According to r²SCAN+rVV10+SOC, Ga2Cu2Te3S in C2, no. 5 has an alloy formation enthalpy from the I-42d parent compounds CuGaS2 and CuGaTe2 of 28.89 meV/atom.